compound  symmetry  system  functional  remark  result
tetragonal DyMn₂Si₂  No. 139  -  r²SCAN, for the best-conducting or the mean polarisation  above a zero of ε1 at 2.03 eV that is too damped to count  lowest plasmon energy ħω_p (highest-conductivity or averaged polarization) 17.23 eV
tetragonal CuCd₂GaSe₄  No. 121  -  r²SCAN, harmonic  -  r2SCAN wavenumber of the lowest Γ-point optical phonon (negative when imaginary) 50 cm-1; r2SCAN frequency of the highest-lying Γ phonon before the LO-TO correction 229 cm-1; lowest r2SCAN phonon frequency at zone-boundary points q = G/2 (negative if imaginary) 37 cm-1; largest imaginary phonon frequency (r2SCAN, given as negative, 0 if none) 0 cm-1; highest frequency in the r²SCAN phonon dispersion 245 cm-1; r2SCAN phonon frequency averaged over all modes 136 cm-1
rhombohedral GeP₂Se₆  No. 146  -  r²SCAN+rVV10  -  bulk modulus B_0 24 GPa
tetragonal AgMg₂GaTe₄  No. 121  -  Boltzmann equation in r²SCAN  -  wave-like tunneling fraction of the lattice thermal conductivity at 300 K from the Boltzmann transport equation with r2SCAN 2.73 %; κ_L anisotropy (max/min) at 300 K from the r²SCAN phonon BTE 1.01; minimum over directions of the lattice thermal conductivity κ_l at 300 K from r2SCAN Boltzmann transport 2.70 W/m·K; average frequency-normalised phonon linewidth at 300 K (Boltzmann transport, r2SCAN) 1.55 %; directionally averaged lattice contribution to the thermal conductivity at 300 K (DFT, r2SCAN) 2.71 W/m·K
orthorhombic TiW₃  No. 71  (0 1 5)-oriented surface  r2SCAN meta-GGA  -  WF 4.08 eV
orthorhombic GdCrB₄  No. 55  -  r2SCAN meta-GGA  the magnetic order is undecided  maximum local magnetic moment 6.95 μ_B; saturation magnetisation μ_0M_s 0.00 T; Fermi-level spin polarization magnitude 0.00 %; lowest energy among non-FM spin configurations, referenced to FM -126 meV per magnetic atom
orthorhombic V₅GaC₂  No. 71  -  r²SCAN+rVV10  -  hyperbolic bandwidth 0.00 eV; CIELAB chroma C*_ab 2; L* value 78; CIELAB red–green component 2; b* 1; minimum plasma frequency over polarization directions 2.47 eV
monoclinic Cu₂CdSiTe₂Se₂  No. 5  temperature: 600, bands: hse06, carriers: electrons, doping: 19  AMSET without the carriers' screening of phonons (r²SCAN's bands fitted to HSE06's, with spin-orbit coupling)  -  fraction of electron scattering due to polar phonons in the pure crystal at 600 K 93 %; electron POP scattering rate at 600 K (undoped crystal) 32.8 per ps; electron conductivity σ_n at 600 K (10¹⁹ electrons/cm³, AMSET) 298 S/cm; Seebeck coefficient calculated with AMSET at 600 K and an electron concentration of 10¹⁹ cm⁻³ -169 uV/K
orthorhombic LiY₂Al₂O₅S₂  No. 71  -  r2SCAN meta-GGA  the magnetic order is undecided  maximum local magnetic moment 0.27 μ_B; saturation magnetisation μ_0M_s 0.05 T; Fermi-level spin polarization magnitude 44 %; lowest energy among non-FM spin configurations, referenced to FM 0.0 meV per magnetic atom
trigonal SiAs₄Te₇  No. 164  -  HSE06 hybrid DFT  -  computed minimum direct band gap 0.38 eV
rhombohedral Ti₂Mo₃  No. 166  -  r2SCAN meta-GGA  -  total magnetic moment per atom 0.00 μB/atom
trigonal TaCo₃Ga₂  No. 164  -  DFT (PBEsol)  -  volume 12.3 Å³/atom
tetragonal Ga₄GeSb₂Se  No. 121  -  r²SCAN's bands fitted to HSE06's (with spin-orbit coupling)  -  HSE06 band gap of the underlying bands, including spin–orbit coupling 0.52 eV
cubic SrAuGa  No. 198  -  r2SCAN meta-GGA  -  E_f -0.70 eV atom⁻¹
wurtzite-derived MgGeN₂  -  -  Boltzmann equation in r²SCAN  -  wave-like tunneling fraction of the lattice thermal conductivity at 300 K from the Boltzmann transport equation with r2SCAN 0.00 %; κ_L anisotropy (max/min) at 300 K from the r²SCAN phonon BTE 1.08; κ_lat along the lowest-conductivity axis (T = 300 K, r²SCAN) 62.6 W/m·K; average frequency-normalised phonon linewidth at 300 K (Boltzmann transport, r2SCAN) 0.40 %; average κ_L at 300 K (BTE, r2SCAN) 65.40 W/m·K
cristobalite-type PON  No. 24  -  r²SCAN+rVV10  -  total magnetic moment per atom 0.00 μB/atom
monoclinic ZnIn₂TeS₃  No. 10  -  a photodiode's simulation (drift-diffusion, with HSE06's gap and carriers and r²SCAN+rVV10's spectrum)  for evenly absorbed light, since the calculation absorbs none  photodiode 3 dB bandwidth 4.64 GHz; saturation current density J_sat 811.0 A/cm²
orthorhombic FeIrO₄  No. 65  -  r2SCAN meta-GGA  -  E_f -1.19 eV atom⁻¹
NbMn2Ni9  P4/mmm  -  r2SCAN meta-GGA  -  bulk modulus B_0 197 GPa
monoclinic Mg₃Se₂S  No. 9  -  HSE06 hybrid DFT  without LO-TO splitting  top zone-centre optical mode 330 cm-1
tetragonal Fe₅GeB₂  No. 140  -  r²SCAN+DMFT at 600 K with a fixed double counting, paramagnetic, with an assumed rate for phonons  -  ρ_DMFT(600 K) 139 μΩ·cm
hexagonal CaYIn  No. 194  -  anisotropic Eliashberg theory in PBEsol  -  critical temperature within the anisotropic Migdal–Eliashberg formalism 0.0 K
rhombohedral Mg₂MnWO₆  No. 146  -  Meep, on r²SCAN+U with the gap of HSE06  -  extinction ratio of the wire grid at 248 nm 8.3 dB; WGP transmission T (λ = 248 nm) 74 %
CuCr2Se4  Fd-3m  (210) surface  r2SCAN meta-GGA  -  surface energy per unit area 0.78 J/m²